DFT results

HSE06 predicts that chalcopyrite cadmium silicon phosphide has a theoretical band-gap energy of 2.0 eV. As measured, it has a band gap of 2.2 eV.

r2SCAN predicts that As2S3 (arsenic trisulfide) (R-3c) (remark: doubtful: it relaxed to a cell whose proportions differ from the given one's by over 8%) has a theoretical band-gap energy of 1.6 eV. As measured, As2S3 (amorphous) has an optical gap of 2.27 eV.

PBEsol predicts that Ti2TaMn3 (P4/mmm) has a theoretical band-gap energy of 0.0 eV.

mBJ gives Mg2AsBiO6 (R3) (constrained to the Mg2ScBiO6 lattice) a theoretical band-gap energy of 3.5 eV.

TASK gives La2CF2 (R-3m) a theoretical band-gap energy of 1.6 eV.

HSE06+D3 gives hcp Ar (P63/mmc) (at 4 GPa) a theoretical band-gap energy of 10.9 eV. Experimentally, Ar (solid) at ambient pressure has a band gap of 14.2 eV (ionization to conduction band bottom).

r2SCAN+SOC predicts that TaW4Cr4 (I4/mmm) (biaxially strained by +1% in the (001) plane) has a theoretical band-gap energy of 0.0 eV.

HSE12 gives Li3ScAs2 (P-3m1) a theoretical band-gap energy of 0.5 eV.

HISS gives Pt2ZnSi2 (C2/m) a theoretical band-gap energy of 0.0 eV.

HSE06 predicts that Ba3La3YO9 (R3) has a theoretical band-gap energy of 4.5 eV.

HSE06 predicts that CsPH (C2/m) has a theoretical band-gap energy of 1.5 eV.

QSGW gives Ta2O5 (P-1) a theoretical band-gap energy of 6.0 eV. Measurements on Ta2O5 (phase not stated) find a band gap of 4.0 eV (n-type).

r2SCANh gives Ga4Al3InAs6Sb2 (Cm) a theoretical band-gap energy of 1.1 eV.

HSE06 gives Cd4Hg2SeSTe4 (C222) (biaxially strained by -0.5% in the (001) plane) a theoretical band-gap energy of 0.8 eV.

PBEsol+DMFT predicts that FeIr4Ni4 (I4/mmm) (on the lattice of FeCo4Ni4) has a theoretical band-gap energy of 0.0 eV.

MS-PBEl gives face-centered cubic silver ((111) in-plane biaxial strain of +1.5%, no out-of-plane cell relaxation) a theoretical band-gap energy of 0.0 eV. As measured, unstrained Ag (Fm-3m) has a band gap of 0 eV (a metal, no gap).